First-principles data

According to r²SCAN+rVV10, amorphous antimony-selenium (30 at.% Sb and 70 at.% Se) has a mass density ρ_m of 4.871 g/cm3, a ⟨CN⟩ of 2.375 and an average bond length of 2.571 Å.